DFT results

tetragonal rubidium gold iodide (Rb3AuI2) [I4/mmm, #139]
functional: MS1
remark: doubtful
directionally averaged hole effective mass (harmonic mean): 2.280 m0